DFT results

Crystal & Space group & System & measured & Functional & Remark & Result \\
\hline
Sr$_{3}$(AsO$_{4}$)$_{2}$ & R$\bar{3}$m, No. 166 & - & formation enthalpy = -800.7 kcal/mol (single crystal, 298 K) & r2SCAN meta-GGA & - & formation energy -2.5 eV atom⁻¹ \\
B1 YP & - & (100) surface plane & - & r2SCAN meta-GGA & - & vacuum work function 4.0 eV \\
CoZnGe & P4/nmm, No. 129 & - & - & r2SCAN meta-GGA & - & density 7.96 g/cm^3; energy relative to competing phases 37 meV per atom; cohesion energy 3.40 eV atom⁻¹; Fermi-level density of states 0.43 per eV per atom \\
Mg$_{3}$CrV$_{4}$P$_{16}$O$_{48}$ & P2, No. 3 & - & - & r2SCAN+U & the magnetic order is undecided & maximum local magnetic moment 3.14 μ_B; saturation magnetic polarisation J$_{s}$ 0.11 T; ferromagnetic stabilization energy relative to the lowest competing magnetic order -5.9 meV per magnetic atom \\
Pd$_{3}$Au$_{3}$Hg$_{2}$Cd$_{5}$ & C2/m, No. 12 & - & - & r2SCAN meta-GGA & - & net magnetization 0.0 μB per atom \\
Rb$_{4}$Gd$_{2}$MgHfO$_{8}$ & Cmcm, No. 63 & - & - & r2SCAN+rVV10 & - & maximum local magnetic moment 6.84 μ_B; saturation magnetic polarisation J$_{s}$ 0.00 T; ferromagnetic stabilization energy relative to the lowest competing magnetic order -2 meV per magnetic atom \\
AgPO$_{3}$ & C2/c, No. 15 & - & - & HSE06 hybrid DFT & - & theoretical energy gap 4.0 eV \\
LuCdAsSe & P6$_{3}$mc, No. 186 & - & - & DD-r2SCANH with spin-orbit coupling & - & theoretical energy gap 1.7 eV \\
YCo$_{3}$Si$_{2}$ & P6/mmm, No. 191 & - & - & the learned potential PET-OMATPES, at its own relaxed structure and not DFT's & - & V$_{0}$ (MLIP-relaxed structure) 13.34 Å^3/atom; formation energy ΔE$_{f}$ with structures relaxed and evaluated by a machine-learned interatomic potential -0.606 eV atom⁻¹; formation energy with respect to competing phases, with relaxations and energies from the same ML interatomic potential 34 meV per atom \\
VO2F & P21/c & (101) surface & - & r2SCAN+U+rVV10 & - & specific surface energy 0.3 J/m^2 \\
orthorhombic CsTa2WTe2S4 & Amm2 & - & - & r2SCAN meta-GGA & - & net magnetization 0.0 μB per atom \\
GeAs$_{2}$O$_{7}$ & P$\bar{1}$, No. 2 & - & - & r2SCAN+rVV10 & - & net magnetization 0.0 μB per atom \\